Calculations on a vacuum-separated ZrO2 (111) slab containing 5 cation planes and constructed from the cubic structure (space group Fm-3m) (with 2 H2O taken up on each face per 45 Å² cell) with one-shot HSE06 on r2SCAN+rVV10 orbitals and geometries (remark: not checked against measurements; the film left that phase as it relaxed, and what it became depends on the search) yield an excess energy per surface area (mean of both faces, relative to the crystal and free H2O at 0 K) of 0.004 J/m² and an energy relative to the bulk monoclinic (P21/c) phase and free H2O at 0 K of 175.5 meV per cation.

With PBEsol (partly with r2SCAN force constants) + T-matrix and Boltzmann transport, we obtain for Mg on the In site in GaInZnO4 in R3m, #160 (ordered model, charge -1, no free-carrier scattering, 1e20 defects/cm³) (remark: the same calculation in r2SCAN missed its lab check on dopants that give free carriers; the defect's scattering is probably a little low; the real, disordered material conducts heat much less well) a lattice thermal conductivity at 300 K (perpendicular to c) of 23.3 W/(m K) and a lattice thermal conductivity at 300 K (along c) of 17.6 W/(m K).

With optB88-vdW//rev-vdW-DF2, we obtain for PF adsorbed on the Al-terminated RuAl(100) surface (remark: the same calculation in rev-vdW-DF2 missed its lab check; some starts fell apart, so it may be short-lived) a formation energy (against HF(g), PH3(g) and H2(g)) of -1.17 eV.

With transition-state theory on HSE06-D3(BJ)//r2SCAN+rVV10, we obtain for C6H6 adsorbed on OH-terminated amorphous SiO2 (4.1 OH nm⁻²) (1.45 nm² cell, gas at 10 Pa) (remark: not checked against measurements; one patch of a glass that a learned potential made; the slab has a lower form) a log10 of the equilibrium fractional coverage by the intact molecule, ignoring reactions (250 °C) of -4.2.

With LDA, we obtain for anatase-type TiO2 containing 1 oxygen vacancy and 1 Ti-site Sr for every 12 formula units (lowest arrangement found, stress-free, space group P1, the ideal anatase cell's axes a ≤ b) (remark: the same calculation in PBEsol on the r2SCAN+rVV10 structure missed its lab check; the anatase cell is partly reconstructed) an optical permittivity along a of 6.01, an optical permittivity along b of 6.25 and an optical permittivity along c of 5.64.

Calculations on the reaction Rh(acac)3(g) + 9 NH3(g) → Rh(s) + 9 HCN(g) + 6 CO(g) + 39/2 H2(g) (acac: acetylacetonate) with optB88-vdW//rev-vdW-DF2 (remark: this method missed its lab check, putting depositions too far uphill) yield an electronic reaction energy of 27.53 eV, a reaction free energy with each gas at 1 bar (200 °C) of 6.45 eV, a reaction free energy with each gas at 1 bar (300 °C) of 3.08 eV and a reaction free energy with each gas at 1 bar (400 °C) of -0.34 eV.

Calculations on Gd-doped, O-deficient tetragonal Hf0.5Zr0.5O2 (P42/nmc) with Gd on 6.25% of cation sites and compensating vacancies on 1.56% of O sites (clamped to the polar phase's (111) plane at +2% biaxial strain, in its own lowest orientation, one quasi-random Hf15Zr15Gd2O63 cell) with PBEsol (remark: not checked against measurements; the tetragonal cell is distorted, and is tetragonal only on average) yield a mean optical permittivity of 5.21.

Calculations on the reaction Ge2H6(g) → Ge2H5* + H* (dissociative adsorption) at two bonded surface atoms (bare Si and bare Si) on otherwise H-passivated Si(110) surface (1.25 nm² cell) with r2SCAN+rVV10 yield a Ge-Si distance at the transition state (a bond that the reaction forms) of 2.97 Å, a H-Si distance at the transition state (a bond that the reaction forms) of 1.88 Å, a Ge-H distance at the transition state (a bond that the reaction breaks) of 1.74 Å and a lower bound on the transition state's imaginary frequency of 498 cm-1.

With PBEsol, we obtain for Pca2₁ ZrO2 with 6.25% Ti on the cation sites ((111) film at -2% biaxial strain, one quasi-random Zr30Ti2O64 cell, lowest unconstrained path found for polarization reversal in 32 formula units) (remark: not checked against measurements) a switching barrier of 19.1 meV per formula unit.

Calculations on the dissociation of Al(acac)Cl2* into Al(acac)Cl* and Cl* on Al/Ni-terminated NiAl(110) (acac: acetylacetonate) with r2SCAN+rVV10//rev-vdW-DF2 (remark: this method puts whole depositions too far uphill) yield a reaction energy (each species adsorbed separately) of -0.20 eV.

With B3LYP-D4/C-PCM, we obtain for the 2nd TS for Ge-Si cleavage with HF2⁻(aq) as the etching species and the Ge(GeH3)(SiH3)(OH)-SiH3 cluster standing in for SiGe (3 further explicit waters, etchant at 1 mol/L, direct path with no adduct; at this point: 3 H transfers) a Ge-Si distance (bond to the leaving group) of 4.086 Å and a magnitude of the imaginary frequency of 1093 cm-1.

With r2SCAN+rVV10, we obtain for an N atom (in C6H18N3Zr; bonded to 2 C and Zr, and to Zn of the surface; one of 2 alike) of the adsorbed product of the step O-H* + Zr(NMe2)4 → O-Zr(NMe2)3* + HNMe2 on hydroxylated wurtzite ZnO(0001), with 5.6 bridging OH per nm² (coverage 0.92 per nm²) (remark: the slab has an unscreened polarization field; the product may have lower forms) a bond length N-C of 1.47 Å, a bond length N-Zr of 2.35 Å, a bond length N-Zn (to the surface) of 2.16 Å and a height above the adsorbate-free surface's top heavy atom of 1.2 Å.

Calculations on the N_O substitution in the Ti3AlC(001)/amorphous HfO2/Ti3AlC(001) sandwich (1.6 Å from the electrode's outer plane at interface 1, at a site bonded to 1 Al + 2 Hf, 7.2×10¹³ per cm²) with r2SCAN (remark: one site in one model; the oxide holds a little charge at the Fermi level; only its sign was checked against measurements) yield a shift of the electron barrier (positive if the effective work function rises) of 0.09 eV.

With rev-vdW-DF2, we obtain for the reaction Al(CH3CH(CH2)CH3)2(hfac)* → Al(CH3CH(CH2)CH3)2* + hfac* on Al-terminated θ-CuAl2(001) (hfac: hexafluoroacetylacetonate) (remark: DFT didn't follow the whole path) a Al-O distance in the transition state (breaking bond) of 2.45 Å, a magnitude of the transition state's imaginary frequency (rigid slab) of 65 cm-1, a net Bader charge on the adsorbate in the transition state of -2.28 e and a zero-point correction to the forward barrier of -0.05 eV.

With LDA, we obtain for wurtzite AlN with Y on 25% of the cation sites, with the dopants filling adjacent basal planes in turn (stress-free, Al36Y12N48 cell) (remark: the cell is held, and may deform if free) a static permittivity perpendicular to c (at fixed strain) of 10.98 and a static permittivity along c (at fixed strain) of 10.75.

With ωB97M-V//ωB97X-D3(BJ), we obtain for gaseous Mo(EtCp)(CO)2 (name: dicarbonyl(ethylcyclopentadienyl)molybdenum) (remark: not checked against measurements; a ground state's spin is unsure) an adiabatic ionization energy (the cation is rearranged) of 6.56 eV.

Calculations on the reaction Ir(C2H4)2(acac)* → Ir(CH3C(O)CC(CH3)O)(C2H4)2* + H* on Ir(111) (acac: acetylacetonate) with harmonic transition-state theory on RPBE//rev-vdW-DF2 (remark: it probably has a faster way to split; the reactant is unbound in this method, so this means little) yield a log10 of the forward rate constant in s⁻¹ (200 °C) of 9.4, a log10 of the forward rate constant in s⁻¹ (300 °C) of 10.3 and a log10 of the forward rate constant in s⁻¹ (400 °C) of 10.9.

With PBE0-D3(BJ)//ωB97X-D3(BJ), we obtain for the process e⁻ + HCNH → NH + CH⁻ (dissociative attachment, gas phase) (parent molecule: iminomethyl radical) (remark: not checked against measurements) a thermochemical threshold energy at 0 K of 5.72 eV.

With r2SCAN+rVV10 on r2SCAN geometries, we obtain for cleavage along the (110) plane of NbC in Fm-3m, #225 (with a stepped cut in a cell of 4.48 × 6.34 Å) (remark: not checked against measurements; may depend on the slab's thickness; r2SCAN probably overstates the clean faces' magnetism) a relaxed work of separation (both faces together, for the lowest structure found in r2SCAN) of 5.40 J/m².

With ωB97M-V//ωB97X-D3(BJ), we obtain for the gas-phase reaction between MoOCl4 and SiH2Cl2 yielding the addition product Mo(SiH2ClO)Cl5 (remark: not checked against measurements) an activation enthalpy at 298 K (from separated reactants, singlet path) of 115.3 kJ/mol.

With ωB97M-V//r2SCAN+rVV10, we obtain for B2H6/m-HfO2(-111) (clean surface) (coverage 0.76 per nm², reacted: 1 of its B on 1 O, 3 of its H on 1 Hf, 1 of its B on 1 Hf, rearranged, and in the adsorbate 1 B-H bond opened) (remark: not checked against measurements; other products may be lower) a reactive adsorption energy from the gas (negative if exothermic) of -1.87 eV.

With ωB97M-V/SMD//B3LYP-D4, we obtain for the aqueous cleavage of the Ge-O bond of GeH2(SiH3)-OH (a cluster model of SiGe) by OH⁻ (3 further explicit waters, etchant at 1 mol/L, associative path) (remark: this method missed its lab check) a Gibbs energy of the reactant complex relative to the separated reactants (25 °C) of 15.4 kJ/mol, a Gibbs energy of the first transition state relative to the separated reactants (Ge-O forms and H transfer, 25 °C) of 39.2 kJ/mol, a Gibbs energy of the intermediate relative to the separated reactants (adduct, 25 °C) of 30.8 kJ/mol, a Gibbs energy of the second transition state relative to the separated reactants (Ge-O breaks and H transfer, 25 °C) of 38.4 kJ/mol and a Gibbs energy of the product complex relative to the separated reactants (25 °C) of 18.1 kJ/mol.

With a collision-limit estimate on ωB97M(2)//PBE0-D3(BJ), we obtain for the gas-phase reaction LuF3 → LuF2 + F (remark: not checked against measurements) a log10 of an upper bound on the high-pressure rate constant in s⁻¹ (200 °C) of -50.3, a log10 of an upper bound on the high-pressure rate constant in s⁻¹ (300 °C) of -38.5 and a log10 of an upper bound on the high-pressure rate constant in s⁻¹ (400 °C) of -30.3.

With HSE06, we obtain for F on the O site next to a H interstitial in sinoite (Si2N2O) (charge -1, spin 1/2, about Cs symmetry, nucleus: Si with 1 O at 1.64 Å and 3 N at 1.72 to 1.73 Å, 3.07 Å from the atom with the most spin, mean of 2 alike) (remark: this charge is never the stable one) a net spin on the atom (in its Voronoi cell) of 0.009 electrons, a net s spin on the atom (in its PAW sphere) of 0.002 electrons, a net p spin on the atom (in its PAW sphere) of 0.003 electrons and a net d spin on the atom (in its PAW sphere) of 0.001 electrons.

With r2SCAN, we obtain for B on the Ga site in ZB GaAs (in its lowest form at each charge) a relaxation volume (charge 0) of -21.5 Å³, a slope of the formation energy with tensile biaxial strain in the (001) plane (charge 0) of 111 meV/% and a slope of the formation energy with tensile strain under uniaxial stress along [110] (charge 0) of 55 meV/%.

With DD-RSH-CAM, we obtain for interstitial Cr in alpha-GeSe in Pnma (remark: a lower state may be missing; a less sure level; less sure for a partly filled d or f shell; this method missed its lab check) a transition level above valence band (+2/+1) of 0.69 eV and a transition level below conduction band (+2/+1) of 0.61 eV.

With r2SCAN-D4//ωB97X-D3(BJ), we obtain for the gas-phase dissociative electron attachment e⁻ + TiCl4(NMe3) → TiCl3(NMe3) + Cl⁻ (remark: not checked against measurements) a thermochemical threshold energy at 0 K of -0.16 eV.

Calculations on the reaction O-[C5H13O2Si]* + MoCl5 → O-MoCl4* + [C5H13O2Si]Cl at a full inhibitor layer of trimethoxy(propyl)silane (bound by Si(nPr)(OMe)3 + H* → SiC5H13O2* + CH4O; 2.0 per nm²) on OH-terminated amorphous TiO2 (4.1 OH nm⁻²) (1.46 nm² cell, gas at 10 Pa) with transition-state theory on optB88-vdW//r2SCAN+rVV10 (remark: not checked against measurements; an unconfirmed saddle; one patch of a glass that a learned potential made; with estimated vibrations) yield a log10 of the net rate per site in s⁻¹, ignoring competing reactions (250 °C) of -7.9, a log10 of the net rate per site in s⁻¹, ignoring competing reactions (400 °C) of -6.5 and a log10 of the net rate per site in s⁻¹, ignoring competing reactions (550 °C) of -5.6.

Calculations on the beryllium–tellurium neutral-atom pair in isolation (lowest electronic state found, head-on collision, by centre-of-mass energy) with scalar-relativistic Hartree-Fock (remark: not checked against measurements) yield a distance of closest approach (at 1 eV) of 1.720 Å, a distance of closest approach (at 3 eV) of 1.599 Å, a distance of closest approach (at 10 eV) of 1.386 Å, a distance of closest approach (at 30 eV) of 1.119 Å, a distance of closest approach (at 100 eV) of 0.817 Å and a distance of closest approach (at 300 eV) of 0.591 Å.

Calculations on the gas-phase dissociative ionization e⁻ + AsH(SiH3) → AsH⁺ + SiH3 + 2 e⁻ with PBE0-D3(BJ)//ωB97X-D3(BJ) (remark: not checked against measurements) yield a thermochemical threshold energy at 0 K of 12.22 eV.

Calculations on the reaction cymene* → cyclo[C(C(CH3)2)CHCHC(CH3)CHCH]* + H* on Ru(0001) (cymene: p-cymene) with rev-vdW-DF2 (remark: not checked against measurements) yield a reaction energy (each species adsorbed separately) of -0.65 eV.

Calculations on the antipolar Pbca phase of HfO2 with 6.25% of the cations replaced by Y, another 6.25% by Sc and 3.12% of the O atoms removed for charge compensation (stress-free, one quasi-random Hf28Y2Sc2O62 cell) with r2SCAN+rVV10 yield an effective coordination number of O of 3.4 and a mean bond length of O of 2.128 Å.